crystal; symmetry; system; method; remark; average electron effective mass [m₀]; experiment
orthorhombic tantalum(V) nitride; Imm2; (001) in-plane biaxial strain of -3%; DFT (PBEsol); -; 0.99; -
cubic CsPbBr3; Pm-3m; +1.6% uniaxial strain along [111], other dimensions held; GLLB-SC; -; 0.26; -
orthorhombic Y₃GeN₃O₂; Fmm2; -; r2SCAN meta-GGA; -; 0.73; -
CPH6F; -; sheet; DFT (PBEsol); -; 0.88; -
rhombohedral BiAlO₃; R32; -; optB86b-vdW; -; 0.59; -
Cd4Zn2S3Se3; P3m1; -; r2SCAN meta-GGA; -; 0.14; -
rhombohedral InSc₄N₅; R3̄m; -; DFT (PBE); -; 0.39; -
rhombohedral Sc₂InAlO₆; R3; (0001) in-plane biaxial strain of -2%; DFT (PBEsol); -; 0.54; -
cubic BST50; Fm3̄m; (111)-plane biaxial strain: -3%, cell clamped out of plane; DFT (PBEsol); -; 0.51; -
chromium orthovanadate-III; -; -; SCAN; "not the ground state; doubtful"; 1.09; -
trigonal Ga₄TeSe₃; P3m1; -; r2SCAN+D3(BJ); -; 0.12; -
rhombohedral BaAl₂ZrO₆; R32; -; DFT (PBEsol); -; 1.07; -
anatase titania; -; (100) in-plane biaxial strain of +3%; GFN1-xTB (tight binding); doubtful; 1.15; unstrained TiO2 (anatase, I41/amd): electron mass 1 m_e (single crystal)
monoclinic ScAl₃O₆; Cm; -; DFT (PBE); doubtful; 1.67; -
trigonal BaSr₂Ti₃O₉; P3̄m1; (0001) in-plane biaxial strain of +1%; DFT (PBEsol); doubtful: the result may have an error that comes from the set-up or the analysis; 0.55; -
orthorhombic germanium monoselenide; -; -; rVV10; -; 0.27; -